HSE06 gives O interstitial in amorphous InGaZnO$_{4}$ (cooling rate 3 K/ps) (at a site where it rests at charge 0 as a peroxide ion, with O bonded to Ga at 1.93 Å, Ga at 1.94 Å, and O bonded to In at 2.25 Å, Zn at 2.38 Å) (remark: a learned potential made the glass; not checked against measurements, and a related check on crystals missed; a single hole may be bound too weakly; one site in one model) a (0/-1) charge transition level below the CBM of 0.52 eV, a (-1/-2) charge transition level below the CBM of 1.08 eV, a (0/-1) charge transition level above the VBM of 2.03 eV and a (-1/-2) charge transition level above the VBM of 1.47 eV.